When a Si atom (bonded to N and 3 C) of intact adsorbed SiMe3(NMe2) on uncovered (111) face of aluminum (surface coverage 0.91 nm⁻²) is calculated with r²SCAN ΔSCF on r²SCAN+rVV10 geometries (remark: its lab check passed, but had no case like this; the hole is probably overscreened in this small cell), the silicon 2p3/2 electron binding energy below the Fermi level after calibration against a single experimental peak is 101.93 eV.
When the gas-phase protolysis Cu(hfac)(vtms) + HCl → Cu(vtms)Cl + Hhfac (Hhfac: hexafluoroacetylacetone (enol), hfac: hexafluoroacetylacetonate, vtms: vinyltrimethylsilane, SiC5H12) is calculated with r²SCAN-D4//ωB97X-D3(BJ) (remark: the same calculation in ωB97M-V missed its lab check on transition metals' reaction enthalpies), the reaction enthalpy ΔH_r (298 K) is 30.1 kJ mol⁻¹.
When an O atom (bonded to 2 In and 2 Zn at 1.95 to 2.27 Å) in amorphous 1:1:2 indium-gallium-zinc oxide (quenched, defect-free, sample ID 4) is calculated with HSE06 on r²SCAN geometries (remark: such values missed their lab check; a learned potential made the glass), the nuclear quadrupole coupling constant C_Q of ¹⁷O is 2.70 MHz.
We ran r²SCAN-D4/SMD//B3LYP-D4 on the Zr-O bond-breaking reaction in wet etching of Zr silicate by aqueous HF (cluster model Zr(OH)₃-OSi(OH)₃) (1 M etchant, 3 more waters treated explicitly, bond from the metal to the incoming group forms first) (remark: this method missed its lab check; the change with temperature is unreliable; the metal has fewer neighbors than in many solids, so may react far more easily than its film; the metal may hold too few waters; ωB97M-V's barriers on metals are below measured ones; forms with a further bridge, which can be much lower, were left out) and found that its common logarithm of the transition-state theory (TST) rate per bond per second in 1 molar etchant at 80 °C is 5.4.
We ran r2SCAN on the Σ59 (7-13)[11-2] symmetric tilt grain boundary in rock-salt TiN (remark: not checked against measurements) and found that its ideal fracture energy referenced to plain, relaxed crystal surfaces is 2.39 J/m^2 and its W_sep (perfect crystal, cleaved on the boundary planes) is 4.77 J/m^2.
We ran r²SCAN-D4//ωB97X-D3(BJ) on the gas-phase dissociative ionization e⁻ + SnCl2Br → SnCl2⁺ + Br + 2 e⁻ (remark: not checked against measurements) and found that its thermochemical reaction threshold ΔE(0 K) is 11.36 eV.
When B₂H₆ adsorbed on the clean RuAl(110) surface (molecular adsorption, coverage 1.00 nm⁻²) is calculated with RPBE (remark: the same calculation in r2SCAN+rVV10 missed its lab check; at best metastable, as a reacted form is lower in r2SCAN+rVV10), the binding energy to the surface (negative if bound) is -0.10 eV.
We ran r2SCAN on an extra Mg atom in amorphous MgAl2O4 (Fermi level at mid-gap) (remark: not checked against measurements; a learned potential made the glass) and found that its q of the most stable charge state is 2 e.
When a freestanding 2.22 nm thick membrane with (111) surface orientation, made of Ir (iridium) in #225 (10 ML, T = 300 K, I ∥ [12̄1]) is calculated with PBEsol + non-self-consistent spin-orbit coupling on rescaled r²SCAN geometries (remark: not checked against measurements), the ballistic conductance per unit width for a Fermi level shift of -0.2 eV is 46.9 G₀/nm, the ballistic conductance per unit width for a Fermi level shift of -0.1 eV is 46.6 G₀/nm, the ballistic conductance per unit width for a Fermi level shift of +0.1 eV is 45.6 G₀/nm and the ballistic conductance per unit width for a Fermi level shift of +0.2 eV is 44.8 G₀/nm.
We ran rev-vdW-DF2 on interstitial Cr inside the layer in free-standing monolayer 2H-MoSe2 (remark: the same atoms are lower as another defect; such values missed their lab check) and found that its charge-state transition level (−/0) referenced to the VBM is 1.44 eV, its charge-state transition level (−/0) under the CBM is 0.05 eV and its Fermi-level position of the 0/-1 charge-state transition, with the vacuum level as zero is -4.09 eV.
We ran RPBE//r²SCAN+rVV10 on the reaction As (adatom) + Ge (top layer) → As (top layer) + Ge (adatom) (an adatom's exchange into the top layer) on clean Si(001)-(2×1) with a top layer of Ge (slab model with a 2.36 nm² lateral cell) (remark: not checked against measurements) and found that its activation energy E_a is 0.64 eV and its E_a,rev is 0.97 eV.
When Ir on Si's site in β-Si3N4 in P63/m (in its lowest form at each charge) is calculated with HSE06 (remark: not checked against measurements), the lowest eigenvalue of the elastic dipole tensor in charge state +1, with the Fermi level at the VBM (positive for lattice expansion) is 2.5 eV, the middle eigenvalue of the elastic dipole tensor, charge state +1, E_F at the valence band maximum (positive for lattice expansion) is 12.4 eV and the largest principal elastic dipole component, q = +1, Fermi level referenced to and set at the VBM (positive sign for lattice dilation) is 12.6 eV.
We ran PBE0-D3(BJ)/SMD//B3LYP-D4 on the oxidation of the Si-Si bond in the silicon cluster model SiH₂(OH)-SiH₂F by H₂O₂ in aqueous solution (stepwise oxidative pathway, 1 M etchant, 3 added explicit waters) (remark: this method missed its lab check) and found that its free energy of the pre-reaction complex with respect to the isolated reactants at 25 °C is 16.0 kJ mol⁻¹, its free energy of the intermediate before bond cleavage with respect to the isolated reactants at 25 °C is 25.8 kJ mol⁻¹, its Gibbs energy at 25 °C of the 2nd TS (forming bond Si–O, breaking bonds Si–Si and O–O, 2 hydrogen transfers) minus that of the separated reactants is 51.7 kJ mol⁻¹ and its G_rel of the product complex (25 °C, reference: infinitely separated reactants) is -535.4 kJ mol⁻¹.
When RuLaGe₃ in #107 (at the r2SCAN equilibrium geometry) is calculated with HSE06 + Boltzmann transport with a constant mean free path (remark: the same calculation in r2SCAN missed its lab check), the apparent carrier concentration from the magnitude of the mean Hall coefficient at 295 K is 7.64 ×10²² cm⁻³ and the Hall mobility per nm of mean free path at 295 K is 0.430 cm²/Vs.
When a rutile-based superlattice of TiO₂ and ZrO₂ layered parallel to the (110) plane (P1̄ phase, 2/2 cation-layer periodicity, no external stress, ideal rutile frame with a ≤ b) is calculated with r²SCAN+rVV10 (remark: this method missed its lab check; undoped rutile TiO2 comes out much too soft), the soft-mode wavenumber along a is 180 cm-1, the ω_soft (E ∥ b) is 180 cm-1, the soft-mode frequency ω_s in the c direction is 82 cm-1, the proportion of the ionic dielectric response along a arising from the soft phonon is 0.46, the fraction of the b-axis ionic permittivity due to the soft mode is 0.48 and the soft-mode fraction of the ionic dielectric tensor component ε_ion,cc is 0.28.
When the gas-phase reaction Sn(NMe2)3(OiPr) → Sn(NMe2)2(OiPr) + NMe2 is calculated with a collision-limit estimate on r²SCAN-D4//PBE0-D3(BJ) (remark: not checked against measurements), the maximum possible log10 k∞ at 200 °C, k∞ in s⁻¹ is -0.2, the maximum possible log10 k∞ at 300 °C, k∞ in s⁻¹ is 3.4 and the maximum possible log10 k∞ at 400 °C, k∞ in s⁻¹ is 5.9.